Relaxed structures from a DFT study of interstitial H in amorphous In-Sn-Zn oxide (In:Sn:Zn = 4:1:1)

They can include metastable forms and reference structures, such as a clean host or a free molecule. Learned potentials proposed many of the starting structures, and made any amorphous part.

A periodic cell (HIn40O90Sn10Zn10, charge +1), relaxed in r2SCAN:
151
Lattice="12.4676 0 0 0 12.4676 0 0 0 12.4676" pbc="T T T"
In 6.747 0.12 0.126
H 7.579 10.14 0.497
O 4.58 0.04 0.727
Sn 4.154 2.09 0.767
O 1.199 7.323 0.825
O 2.054 1.835 0.928
In 10.545 3.496 1.01
O 6.853 10.548 0.993
O 0.059 12.028 1.019
O 3.701 4.163 1.116
O 2.786 10.553 1.14
O 9.589 9.234 1.167
Sn 10.824 10.819 1.199
O 6.818 4.453 1.366
In 1.078 9.481 1.487
O 12.191 4.832 1.584
O 8.977 6.684 1.569
In 5.95 8.244 1.679
In 1.658 3.898 1.813
O 7.635 0.612 1.96
O 11.161 1.818 2.027
In 4.953 5.155 2.435
Zn 2.123 6.817 2.418
O 4.034 7.065 2.357
In 0.679 0.892 2.476
Zn 9.497 1.052 2.469
O 4.731 2.177 2.663
Sn 8.059 5.324 2.743
In 3.995 11.432 2.657
O 12.002 10.128 2.794
O 9.748 4.25 2.887
O 11.464 7.368 2.874
Sn 9.6 8.158 2.901
O 5.03 9.589 2.909
O 9.736 11.568 2.861
O 6.451 6.546 3.042
In 7.55 11.056 3.01
O 7.689 8.942 3.206
O 1.746 8.545 3.331
O 1.389 2.649 3.417
In 6.572 1.737 3.472
O 2.602 0.261 3.577
O 1.487 5.399 3.593
In 11.679 5.414 3.591
O 5.774 12.088 3.764
O 8.579 1.546 4.25
O 7.301 3.903 4.163
O 4.151 4.357 4.205
O 8.94 6.653 4.22
In 3.71 8.476 4.158
In 3.366 2.152 4.306
In 12.441 8.452 4.444
In 11.173 11.246 4.493
O 0.074 0.422 4.582
O 10.219 9.179 4.67
O 3.423 10.513 4.84
O 11.499 3.779 4.91
In 7.052 7.631 4.859
In 9.335 3.476 5.043
Zn 0.382 2.369 5.263
O 7.58 11.022 5.306
O 5.349 2.004 5.385
Sn 2.578 5.133 5.36
O 11.884 6.65 5.505
O 3.177 7.009 5.511
In 5.428 10.701 5.489
In 1.838 11.745 5.468
O 0.316 10.18 5.635
O 5.364 8.604 5.668
O 2.22 3.119 5.84
In 5.808 4.087 5.76
In 8.206 0.459 5.99
O 6.44 6.042 6.069
In 9.992 7.181 6.189
O 10.06 11.869 6.235
O 9.611 5.072 6.484
In 8.977 10.01 6.539
O 8.15 8.073 6.625
O 2.892 0.625 6.753
O 9.311 2.118 6.785
In 11.705 4.708 6.878
O 4.098 4.815 6.868
O 1.316 5.239 7.036
In 4.73 6.916 7.087
In 4.948 0.975 7.224
O 12.054 2.613 7.294
O 5.181 11.347 7.433
O 10.533 8.945 7.485
In 10.949 0.865 7.591
O 7.089 3.852 7.591
Zn 7.75 5.79 7.627
O 0.189 12.197 7.564
O 7.057 0.837 7.711
In 12.387 10.08 7.793
In 2.735 3.55 7.983
O 2.192 10.645 8.121
O 3.198 7.633 8.349
Sn 8.197 2.37 8.515
O 4.576 2.554 8.543
O 8.197 10.332 8.537
In 1.931 0.24 8.628
O 6.006 6.321 8.744
In 1.391 6.472 8.804
O 9.191 6.508 8.786
O 0.39 8.355 8.811
Zn 9.026 8.434 8.854
Zn 5.726 4.266 9.049
O 11.858 5.055 9.017
Sn 3.388 9.436 9.063
O 1.57 2.277 9.18
In 6.28 11.087 9.227
O 9.577 0.75 9.254
Zn 12.126 3.051 9.267
O 9.717 3.378 9.451
O 2.751 4.979 9.495
O 5.302 9.21 9.589
O 11.485 10.761 9.745
O 6.992 2.637 10.102
Sn 10.074 5.269 10.138
In 9.345 11.169 10.202
O 4.628 12.235 10.176
Zn 5.135 1.703 10.291
In 5.696 7.152 10.614
In 11.741 8.663 10.573
O 9.481 8.999 10.674
O 1.765 0.018 10.814
O 11.941 1.676 10.839
O 0.948 6.933 10.818
O 7.425 11.802 10.837
Zn 9.977 1.889 10.927
O 2.703 9.602 10.921
O 5.65 4.788 11.006
In 1.521 2.209 11.33
O 3.636 2.556 11.317
O 8.416 5.429 11.342
In 12.24 11.989 11.338
In 3.524 4.823 11.415
O 10.853 6.877 11.445
O 11.209 4.34 11.631
O 3.988 6.854 11.727
Zn 2.41 7.869 11.751
In 3.354 11.432 11.761
Sn 7.234 3.79 11.892
O 1.488 4.335 12.117
O 10.16 11.907 12.067
Sn 0.05 5.832 12.232
In 8.889 7.566 12.16
O 6.778 7.877 12.273
O 12.189 9.776 12.326
O 6.037 2.13 12.425
O 8.923 2.674 12.375

A periodic cell (HIn40O90Sn10Zn10, charge +1), relaxed in HSE06:
151
Lattice="12.4676 0 0 0 12.4676 0 0 0 12.4676" pbc="T T T"
In 6.736 0.106 0.132
H 7.603 10.149 0.516
O 4.577 0.04 0.726
Sn 4.162 2.087 0.762
O 1.193 7.315 0.83
O 2.066 1.829 0.916
In 10.543 3.507 1.019
O 6.877 10.551 1.007
O 0.028 12.054 1.015
O 3.7 4.149 1.117
O 9.602 9.238 1.188
O 2.749 10.594 1.151
Sn 10.834 10.813 1.207
O 6.819 4.461 1.367
In 1.083 9.47 1.497
O 12.204 4.833 1.581
O 8.947 6.707 1.576
In 5.972 8.237 1.69
In 1.659 3.883 1.794
O 7.628 0.603 1.963
O 11.155 1.838 2.033
In 4.949 5.156 2.427
Zn 2.123 6.812 2.428
O 4.036 7.048 2.352
In 0.676 0.892 2.467
Zn 9.495 1.051 2.479
O 4.743 2.169 2.653
Sn 8.053 5.331 2.742
In 3.998 11.427 2.653
O 12.02 10.142 2.795
O 9.747 4.278 2.879
O 11.448 7.367 2.888
Sn 9.592 8.16 2.905
O 4.995 9.57 2.864
O 9.751 11.571 2.866
O 6.448 6.544 3.042
In 7.569 11.057 3.016
O 7.683 8.949 3.215
O 1.744 8.539 3.34
O 1.398 2.64 3.395
In 6.561 1.707 3.477
O 2.622 0.266 3.577
O 1.494 5.383 3.597
In 11.698 5.421 3.59
O 5.781 12.059 3.762
O 7.32 3.929 4.177
O 4.157 4.357 4.197
O 8.925 6.668 4.213
In 3.715 8.475 4.15
O 8.554 1.563 4.253
In 3.37 2.167 4.282
In 12.435 8.466 4.438
In 11.182 11.245 4.499
O 0.09 0.409 4.568
O 10.227 9.185 4.657
O 3.441 10.509 4.832
O 11.497 3.791 4.903
In 7.048 7.628 4.862
In 9.334 3.498 5.042
Zn 0.385 2.377 5.246
O 7.591 11.036 5.315
O 5.335 2.018 5.371
Sn 2.584 5.127 5.356
In 1.858 11.74 5.435
O 11.887 6.673 5.496
O 3.205 6.992 5.49
In 5.438 10.698 5.497
O 5.368 8.611 5.65
O 0.326 10.188 5.643
O 2.23 3.118 5.827
In 5.814 4.099 5.751
In 8.222 0.472 5.986
O 6.422 6.058 6.079
In 9.997 7.197 6.155
O 10.062 11.876 6.229
O 9.637 5.097 6.468
O 8.168 8.081 6.605
In 8.97 10.023 6.555
O 2.887 0.586 6.761
O 9.322 2.136 6.776
In 11.704 4.706 6.873
O 4.095 4.807 6.855
O 1.311 5.242 7.022
In 4.713 6.908 7.089
In 4.949 0.984 7.203
O 12.047 2.612 7.292
O 5.235 11.384 7.421
O 10.534 8.957 7.471
In 10.938 0.872 7.596
O 7.095 3.872 7.584
Zn 7.74 5.815 7.637
O 0.152 12.183 7.616
O 7.064 0.895 7.665
In 12.384 10.074 7.811
In 2.745 3.545 7.975
O 2.191 10.634 8.168
O 3.167 7.63 8.328
Sn 8.197 2.389 8.499
O 4.574 2.541 8.533
In 1.91 0.228 8.619
O 8.193 10.333 8.55
O 5.979 6.328 8.754
In 1.374 6.46 8.807
O 9.179 6.503 8.811
O 0.377 8.36 8.847
Zn 9.062 8.434 8.857
O 11.848 5.053 9.01
Zn 5.744 4.257 9.054
Sn 3.35 9.4 9.098
O 9.569 0.764 9.247
O 1.59 2.264 9.173
In 6.259 11.057 9.247
Zn 12.157 3.058 9.255
O 9.7 3.398 9.444
O 2.731 4.961 9.486
O 5.269 9.199 9.572
O 11.468 10.752 9.776
O 6.998 2.651 10.09
Sn 10.073 5.27 10.145
In 9.333 11.168 10.215
O 4.638 12.215 10.209
Zn 5.137 1.691 10.285
In 5.693 7.135 10.626
In 11.733 8.672 10.605
O 9.478 8.988 10.688
O 1.749 0.007 10.811
O 11.952 1.686 10.835
O 0.952 6.904 10.822
O 7.412 11.784 10.845
Zn 9.982 1.93 10.903
O 5.652 4.775 11.014
O 2.723 9.583 10.959
In 1.534 2.19 11.322
O 3.64 2.55 11.321
In 12.22 12.003 11.341
In 3.519 4.801 11.397
O 8.422 5.425 11.35
O 10.861 6.875 11.452
O 11.201 4.351 11.641
O 3.977 6.82 11.694
Zn 2.407 7.839 11.765
In 3.336 11.437 11.768
Sn 7.236 3.787 11.894
O 1.487 4.32 12.113
O 10.159 11.878 12.075
Sn 0.053 5.822 12.23
In 8.887 7.554 12.161
O 6.771 7.868 12.275
O 6.042 2.119 12.418
O 8.93 2.7 12.371
O 12.197 9.772 12.351

A periodic cell (In40O90Sn10Zn10), relaxed in r2SCAN:
150
Lattice="12.4676 0 0 0 12.4676 0 0 0 12.4676" pbc="T T T"
In 6.734 0 0.17
O 4.527 0.045 0.712
Sn 4.162 2.091 0.754
O 1.145 7.335 0.827
O 2.047 1.847 0.924
In 10.538 3.509 1.004
O 0.042 12.048 1.014
O 3.705 4.158 1.109
O 2.777 10.537 1.149
O 6.798 10.609 1.124
O 9.668 9.198 1.177
Sn 10.809 10.838 1.2
O 6.797 4.439 1.358
In 1.06 9.489 1.508
O 12.187 4.837 1.582
O 8.989 6.699 1.56
In 6.24 8.585 1.603
In 1.66 3.899 1.811
O 7.646 0.698 1.956
O 11.171 1.845 2.035
In 4.92 5.249 2.405
In 0.689 0.89 2.472
Zn 9.498 1.095 2.467
Zn 1.971 6.797 2.463
O 3.85 7.002 2.458
In 4.032 11.409 2.64
O 4.72 2.16 2.653
Sn 8.026 5.351 2.713
O 11.983 10.146 2.795
O 9.721 4.265 2.873
O 11.48 7.35 2.911
Sn 9.628 8.155 2.913
O 5.015 9.54 2.944
O 9.747 11.609 2.863
O 6.442 6.632 2.954
In 7.569 11.131 2.996
O 7.749 8.986 3.239
O 1.391 2.644 3.414
O 1.692 8.556 3.359
In 6.567 1.771 3.462
O 2.611 0.244 3.563
O 1.411 5.362 3.646
In 11.643 5.389 3.601
O 5.758 12.115 3.79
O 7.285 3.928 4.147
In 3.69 8.419 4.128
O 4.139 4.365 4.187
O 8.925 6.65 4.212
O 8.57 1.566 4.261
In 3.366 2.147 4.292
In 12.426 8.442 4.5
In 11.176 11.255 4.493
O 0.083 0.424 4.584
O 10.24 9.175 4.682
In 7.022 7.635 4.822
O 3.409 10.479 4.834
O 11.468 3.757 4.915
In 9.304 3.487 5.041
Zn 0.38 2.368 5.261
O 7.582 11.031 5.296
O 5.34 2.02 5.38
Sn 2.57 5.125 5.361
In 1.854 11.734 5.45
O 11.852 6.636 5.542
O 3.128 7.012 5.549
In 5.417 10.679 5.458
In 5.788 4.096 5.741
O 5.346 8.585 5.673
O 0.308 10.192 5.652
O 2.22 3.105 5.838
In 8.203 0.461 5.987
O 6.424 6.047 6.048
In 9.957 7.172 6.201
O 10.061 11.869 6.238
O 9.589 5.065 6.488
In 8.965 10.01 6.533
O 8.125 8.081 6.596
O 2.895 0.61 6.751
O 9.317 2.117 6.785
In 11.69 4.705 6.877
O 4.09 4.809 6.869
O 1.305 5.218 7.041
In 4.715 6.919 7.083
In 4.951 0.971 7.209
O 12.052 2.618 7.301
O 5.201 11.35 7.4
O 10.52 8.945 7.485
In 10.951 0.866 7.597
O 7.083 3.849 7.568
Zn 7.722 5.791 7.621
O 0.193 12.206 7.583
O 7.057 0.848 7.7
In 12.374 10.093 7.802
In 2.73 3.534 7.981
O 2.188 10.633 8.135
O 3.186 7.61 8.368
Sn 8.199 2.374 8.504
O 4.571 2.536 8.549
O 8.182 10.321 8.535
In 1.953 0.23 8.635
O 5.992 6.303 8.734
In 1.375 6.459 8.804
O 9.171 6.515 8.776
O 0.389 8.361 8.808
Zn 9.028 8.443 8.857
Zn 5.724 4.238 9.045
O 11.843 5.066 9.016
Sn 3.362 9.41 9.085
O 1.563 2.265 9.18
In 6.253 11.074 9.214
O 9.573 0.752 9.252
Zn 12.118 3.056 9.27
O 9.721 3.38 9.44
O 2.725 4.959 9.496
O 5.282 9.197 9.582
O 11.468 10.773 9.738
O 6.988 2.66 10.078
Sn 10.053 5.272 10.137
O 4.569 12.216 10.137
In 9.308 11.175 10.215
Zn 5.149 1.67 10.308
In 5.699 7.121 10.616
In 11.753 8.677 10.576
O 9.509 9.019 10.661
O 1.747 0.016 10.819
O 11.932 1.685 10.84
O 0.949 6.935 10.819
O 7.389 11.867 10.784
Zn 9.966 1.883 10.924
O 2.682 9.587 10.94
O 5.64 4.776 11.003
In 1.515 2.207 11.33
O 3.629 2.552 11.306
O 8.405 5.414 11.337
In 12.224 11.992 11.33
In 3.515 4.811 11.409
O 10.846 6.884 11.428
O 11.202 4.348 11.624
O 3.975 6.838 11.71
Zn 2.407 7.856 11.791
In 3.327 11.425 11.765
Sn 7.224 3.768 11.89
O 1.478 4.338 12.117
O 10.148 11.921 12.063
Sn 0.038 5.835 12.225
In 8.912 7.618 12.16
O 6.817 7.861 12.214
O 12.198 9.804 12.317
O 6.037 2.073 12.382
O 8.929 2.68 12.366

A periodic cell (In40O90Sn10Zn10), relaxed in HSE06:
150
Lattice="12.4676 0 0 0 12.4676 0 0 0 12.4676" pbc="T T T"
In 6.732 12.462 0.177
O 4.53 0.043 0.711
Sn 4.172 2.085 0.752
O 1.137 7.33 0.829
O 2.058 1.839 0.912
In 10.537 3.521 1.012
O 0.008 12.078 1.01
O 3.704 4.143 1.113
O 6.835 10.619 1.136
O 9.685 9.198 1.194
O 2.732 10.586 1.159
Sn 10.818 10.835 1.205
O 6.8 4.45 1.354
In 1.063 9.479 1.518
O 12.204 4.839 1.58
O 8.957 6.724 1.566
In 6.283 8.608 1.592
In 1.662 3.881 1.791
O 7.639 0.697 1.964
O 11.164 1.868 2.042
In 4.911 5.248 2.404
In 0.688 0.889 2.463
Zn 9.498 1.096 2.479
Zn 1.942 6.79 2.482
O 3.819 6.964 2.48
O 4.729 2.152 2.647
In 4.032 11.401 2.637
Sn 8.017 5.36 2.71
O 11.997 10.163 2.793
O 9.719 4.295 2.864
O 11.465 7.345 2.928
Sn 9.623 8.157 2.916
O 4.97 9.512 2.863
O 9.759 11.611 2.866
O 6.434 6.627 2.954
In 7.587 11.137 3.004
O 7.746 8.992 3.244
O 1.401 2.635 3.393
O 1.683 8.554 3.37
In 6.557 1.75 3.469
O 2.629 0.25 3.564
In 11.655 5.39 3.601
O 1.407 5.342 3.661
O 5.764 12.084 3.789
In 3.698 8.409 4.107
O 7.297 3.946 4.157
O 4.142 4.36 4.186
O 8.91 6.664 4.204
O 8.549 1.582 4.27
In 3.369 2.16 4.273
In 12.417 8.454 4.5
In 11.185 11.254 4.498
O 0.098 0.411 4.568
O 10.247 9.181 4.668
In 7.018 7.628 4.819
O 3.43 10.473 4.814
O 11.461 3.766 4.911
In 9.3 3.505 5.043
Zn 0.382 2.375 5.244
O 7.592 11.044 5.306
O 5.329 2.029 5.37
Sn 2.575 5.12 5.359
In 1.874 11.725 5.412
O 11.851 6.655 5.541
O 3.154 6.996 5.533
In 5.425 10.678 5.469
O 5.35 8.592 5.645
In 5.791 4.106 5.735
O 0.318 10.199 5.66
O 2.227 3.104 5.83
In 8.216 0.471 5.987
O 6.406 6.059 6.057
In 9.957 7.183 6.171
O 10.061 11.876 6.229
O 9.61 5.084 6.472
In 8.958 10.021 6.545
O 8.14 8.088 6.573
O 2.888 0.568 6.755
O 9.32 2.132 6.781
In 11.689 4.704 6.874
O 4.088 4.801 6.861
O 1.302 5.221 7.035
In 4.698 6.914 7.082
In 4.948 0.977 7.194
O 12.041 2.616 7.3
O 5.246 11.379 7.393
O 10.519 8.957 7.468
In 10.936 0.872 7.601
O 7.086 3.868 7.568
Zn 7.709 5.815 7.632
O 0.153 12.193 7.63
O 7.06 0.898 7.663
In 12.371 10.086 7.818
In 2.738 3.534 7.976
O 2.185 10.623 8.182
O 3.161 7.616 8.349
Sn 8.196 2.39 8.492
O 4.567 2.522 8.539
O 8.182 10.322 8.546
In 1.925 0.22 8.622
O 5.967 6.314 8.742
In 1.368 6.454 8.807
O 9.161 6.51 8.797
O 0.371 8.361 8.839
Zn 9.064 8.442 8.857
Zn 5.734 4.232 9.048
O 11.832 5.061 9.011
Sn 3.339 9.387 9.116
O 9.564 0.764 9.247
O 1.582 2.256 9.172
In 6.24 11.051 9.233
Zn 12.145 3.061 9.26
O 9.703 3.396 9.437
O 2.718 4.947 9.489
O 5.261 9.191 9.563
O 11.458 10.765 9.765
O 6.994 2.666 10.072
Sn 10.053 5.272 10.142
In 9.301 11.171 10.227
O 4.585 12.197 10.17
Zn 5.151 1.659 10.304
In 5.7 7.106 10.628
In 11.748 8.687 10.605
O 9.513 9.009 10.67
O 1.735 0.006 10.813
O 11.945 1.694 10.835
O 0.96 6.908 10.822
O 7.382 11.84 10.796
Zn 9.972 1.917 10.902
O 5.646 4.765 11.007
O 2.714 9.569 10.975
In 1.53 2.188 11.321
O 3.635 2.546 11.313
O 8.414 5.409 11.344
In 12.208 12.003 11.334
In 3.515 4.793 11.398
O 10.859 6.881 11.433
O 11.197 4.36 11.636
O 3.977 6.808 11.693
Zn 2.413 7.829 11.806
In 3.312 11.431 11.773
Sn 7.228 3.766 11.892
O 1.48 4.325 12.112
O 10.149 11.894 12.068
Sn 0.046 5.825 12.221
In 8.92 7.61 12.159
O 6.825 7.869 12.203
O 12.207 9.805 12.337
O 6.043 2.069 12.382
O 8.937 2.704 12.364

A periodic cell (HIn40O90Sn10Zn10, charge +1), relaxed in r2SCAN:
151
Lattice="12.4676 0 0 0 12.4676 0 0 0 12.4676" pbc="T T T"
In 6.795 0.163 0.121
H 7.194 9.983 0.419
O 4.566 0.053 0.715
Sn 4.154 2.078 0.781
O 1.212 7.334 0.832
O 2.049 1.849 0.936
In 10.557 3.498 1.019
O 6.799 10.672 0.972
O 0.073 12.039 1.024
O 3.715 4.149 1.14
O 2.78 10.519 1.088
O 9.627 9.237 1.195
Sn 10.835 10.837 1.212
O 6.841 4.437 1.362
In 5.43 7.886 1.363
In 1.073 9.472 1.506
O 12.21 4.837 1.6
O 9.04 6.683 1.572
In 1.663 3.887 1.842
O 7.665 0.628 1.976
O 11.18 1.829 2.049
In 0.701 0.881 2.49
Zn 9.518 1.065 2.513
In 5.011 4.961 2.55
Zn 1.999 6.766 2.472
O 3.915 6.808 2.458
In 4.028 11.327 2.604
O 4.755 2.231 2.683
Sn 8.067 5.35 2.724
O 4.951 9.379 2.703
O 12.017 10.138 2.807
O 9.741 4.242 2.896
O 6.422 6.551 2.949
O 11.491 7.356 2.914
Sn 9.627 8.165 2.929
In 7.575 11.01 2.944
O 9.762 11.581 2.878
O 1.746 8.526 3.349
O 1.422 2.624 3.446
O 7.815 8.999 3.361
O 2.647 0.22 3.542
In 6.576 1.688 3.481
In 11.651 5.392 3.616
O 1.441 5.351 3.666
O 5.776 11.988 3.701
O 7.259 3.917 4.141
In 3.727 8.411 4.143
O 8.943 6.628 4.214
O 8.575 1.565 4.28
O 4.135 4.284 4.296
In 3.369 2.102 4.355
In 12.459 8.435 4.494
In 11.197 11.244 4.512
O 0.111 0.41 4.594
O 10.298 9.158 4.716
In 7.039 7.625 4.797
O 3.474 10.47 4.774
O 11.484 3.763 4.942
In 9.311 3.492 5.054
Zn 0.388 2.364 5.289
O 5.382 1.945 5.401
Sn 2.567 5.108 5.404
O 7.565 11.061 5.354
In 1.887 11.702 5.421
O 3.159 6.991 5.537
In 5.449 10.69 5.495
O 11.884 6.625 5.551
O 5.362 8.593 5.637
O 0.358 10.18 5.656
In 5.816 4.055 5.799
O 2.215 3.106 5.893
In 8.205 0.468 6.019
O 6.433 6.037 6.036
In 9.988 7.192 6.2
O 10.068 11.875 6.239
O 9.594 5.078 6.498
In 8.974 10.006 6.526
O 8.139 8.071 6.598
O 2.901 0.602 6.707
O 9.289 2.128 6.811
In 11.701 4.719 6.906
O 4.114 4.819 6.91
O 1.336 5.235 7.106
In 4.744 6.921 7.073
In 4.938 0.951 7.253
O 12.04 2.624 7.325
O 5.144 11.305 7.448
O 10.532 8.957 7.501
In 10.936 0.876 7.603
O 7.084 3.853 7.601
Zn 7.763 5.801 7.6
O 0.168 12.21 7.6
O 7.045 0.814 7.765
In 12.391 10.093 7.808
In 2.753 3.602 8.05
O 2.195 10.671 8.109
O 3.249 7.686 8.36
Sn 8.191 2.375 8.544
O 4.572 2.55 8.549
O 8.226 10.344 8.54
In 1.92 0.273 8.604
O 6.024 6.33 8.726
In 1.442 6.522 8.821
O 9.187 6.522 8.796
O 0.382 8.36 8.823
Zn 9.043 8.449 8.867
O 11.858 5.067 9.043
Sn 3.473 9.516 9.01
Zn 5.717 4.29 9.063
O 1.579 2.311 9.192
In 6.33 11.136 9.207
O 9.58 0.77 9.271
Zn 12.115 3.065 9.288
O 9.703 3.398 9.475
O 2.864 5.068 9.558
O 5.37 9.236 9.568
O 11.495 10.772 9.762
O 6.967 2.689 10.108
O 4.631 12.248 10.139
Sn 10.075 5.291 10.156
In 9.359 11.181 10.221
Zn 5.125 1.716 10.304
In 5.746 7.206 10.565
In 11.747 8.686 10.585
O 9.491 9.014 10.691
O 1.776 0.038 10.799
O 1.026 6.938 10.84
O 7.451 11.879 10.806
O 11.955 1.698 10.855
Zn 9.99 1.894 10.941
O 2.784 9.604 10.877
O 5.654 4.855 11.026
In 1.537 2.232 11.339
O 3.646 2.585 11.334
In 12.258 12.004 11.348
O 8.422 5.457 11.363
O 10.884 6.898 11.45
In 3.567 4.88 11.504
O 11.221 4.359 11.649
In 3.366 11.445 11.736
Zn 2.456 7.903 11.757
Sn 7.245 3.81 11.894
O 4.151 7.001 11.974
O 1.52 4.367 12.137
O 10.178 11.928 12.078
Sn 0.069 5.848 12.24
In 8.904 7.616 12.201
O 6.789 7.969 12.228
O 12.204 9.788 12.334
O 6.039 2.147 12.429
O 8.93 2.685 12.374

A periodic cell (HIn40O90Sn10Zn10, charge +1), relaxed in HSE06:
151
Lattice="12.4676 0 0 0 12.4676 0 0 0 12.4676" pbc="T T T"
In 6.776 0.141 0.125
H 7.242 9.998 0.433
O 4.565 0.051 0.719
Sn 4.163 2.073 0.773
O 1.2 7.329 0.839
O 2.062 1.839 0.923
In 10.552 3.511 1.029
O 6.818 10.661 0.986
O 0.037 12.066 1.02
O 3.712 4.133 1.136
O 2.741 10.573 1.116
O 9.638 9.237 1.212
Sn 10.842 10.83 1.218
O 6.842 4.443 1.365
In 5.468 7.893 1.389
In 1.077 9.464 1.514
O 12.222 4.84 1.596
O 9.007 6.704 1.58
In 1.662 3.871 1.816
O 7.655 0.616 1.974
O 11.171 1.851 2.054
O 3.929 6.818 2.425
In 0.695 0.884 2.48
Zn 9.513 1.063 2.517
In 5.003 4.976 2.525
Zn 2.011 6.768 2.478
In 4.027 11.335 2.613
O 4.769 2.221 2.667
Sn 8.061 5.357 2.729
O 4.918 9.38 2.681
O 12.034 10.15 2.806
O 9.745 4.275 2.888
O 11.473 7.356 2.929
Sn 9.618 8.168 2.932
O 9.774 11.582 2.88
O 6.419 6.55 2.955
In 7.592 11.012 2.95
O 1.424 2.621 3.419
O 1.744 8.523 3.359
O 7.813 9.008 3.37
In 6.563 1.652 3.483
O 2.663 0.236 3.551
In 11.674 5.401 3.613
O 1.456 5.342 3.663
O 5.788 11.968 3.704
In 3.727 8.425 4.143
O 7.293 3.95 4.164
O 8.929 6.646 4.209
O 8.548 1.579 4.278
In 3.375 2.127 4.32
O 4.146 4.295 4.275
In 12.451 8.452 4.486
In 11.205 11.242 4.516
O 0.122 0.4 4.578
O 10.305 9.166 4.705
In 7.04 7.63 4.804
O 3.489 10.48 4.773
O 11.484 3.779 4.933
In 9.312 3.512 5.051
Zn 0.392 2.374 5.27
O 5.364 1.968 5.381
Sn 2.578 5.103 5.396
O 7.58 11.073 5.363
In 1.901 11.71 5.399
O 11.89 6.65 5.545
O 3.191 6.974 5.51
In 5.465 10.69 5.503
O 5.365 8.603 5.625
O 0.369 10.189 5.665
In 5.826 4.075 5.782
O 2.23 3.105 5.869
In 8.225 0.481 6.014
O 6.42 6.058 6.046
In 9.995 7.208 6.166
O 10.073 11.883 6.234
O 9.621 5.103 6.481
In 8.97 10.02 6.547
O 8.161 8.08 6.586
O 2.895 0.568 6.732
O 9.308 2.146 6.797
In 11.7 4.717 6.897
O 4.112 4.809 6.89
O 1.334 5.231 7.089
In 4.728 6.913 7.074
In 4.947 0.97 7.227
O 12.039 2.622 7.318
O 5.209 11.36 7.428
O 10.535 8.969 7.491
In 10.932 0.882 7.606
O 7.094 3.875 7.59
Zn 7.76 5.823 7.604
O 7.059 0.882 7.713
O 0.14 12.195 7.651
In 12.389 10.085 7.827
In 2.766 3.591 8.037
O 2.196 10.654 8.166
O 3.207 7.661 8.34
Sn 8.197 2.397 8.521
O 4.576 2.539 8.541
In 1.907 0.256 8.604
O 8.212 10.339 8.555
O 5.995 6.336 8.736
In 1.412 6.493 8.827
O 9.177 6.516 8.819
O 0.381 8.368 8.871
Zn 9.069 8.446 8.868
O 11.851 5.067 9.032
Zn 5.74 4.278 9.065
Sn 3.403 9.451 9.07
O 1.599 2.297 9.184
In 6.293 11.095 9.23
O 9.574 0.783 9.263
Zn 12.147 3.07 9.273
O 9.695 3.417 9.464
O 2.84 5.038 9.548
O 5.314 9.216 9.556
O 11.473 10.763 9.79
O 6.985 2.699 10.096
Sn 10.075 5.292 10.161
In 9.341 11.18 10.229
O 4.639 12.226 10.184
Zn 5.132 1.704 10.298
In 5.731 7.179 10.577
In 11.731 8.699 10.616
O 9.481 9.001 10.705
O 1.758 0.025 10.802
O 11.966 1.707 10.849
O 1.034 6.895 10.845
O 7.43 11.844 10.815
Zn 9.994 1.938 10.915
O 2.783 9.581 10.94
O 5.656 4.831 11.03
In 1.549 2.212 11.33
O 3.65 2.574 11.336
O 8.43 5.45 11.37
In 12.232 12.019 11.35
In 3.562 4.854 11.483
O 10.894 6.895 11.453
O 11.211 4.369 11.658
Zn 2.45 7.858 11.781
In 3.344 11.45 11.752
Sn 7.248 3.805 11.896
O 4.139 6.949 11.941
O 1.517 4.349 12.134
O 10.173 11.895 12.083
Sn 0.07 5.835 12.238
In 8.901 7.6 12.201
O 6.775 7.941 12.23
O 6.045 2.132 12.417
O 8.938 2.709 12.373
O 12.209 9.787 12.356
